La3AgAu3 in Imm2 by r2SCAN -> worst-axis ρ_0λ 33.6 ×10⁻¹⁶ Ω m²
IrGa3 in #63 by r2SCAN -> CIELAB lightness L* 76, a* 3, CIELAB yellow-blue coordinate b* 2, colour coordinate C* (CIELAB) 3
ZrAl5 in Cmmm by r2SCAN -> unscreened plasma energy of the conduction electrons 5.40 eV, minimum unscreened plasma energy over polarizations 4.46 eV, energy of the lowest-lying plasmon 16.26 eV, quasi-static Q_LSPR (−ε_1/ε_2) at 633 nm 0.10, solar absorptance α_s (opaque) 33 %, luminous transmittance T_lum for a 10 nm thin film 13 %
Rb2LiPBr6 in #225 by r2SCAN+rVV10 shifted to the HSE06 gap -> long-wavelength refractive index 2.17, high-frequency dielectric constant 4.69, n(589 nm) 2.34, ν_d 7.2, lowest photon energy with direct absorption coefficient α_dir ≥ 1 μm⁻¹ 3.11 eV, theoretical offset of the absorption onset above the band gap 0.53 eV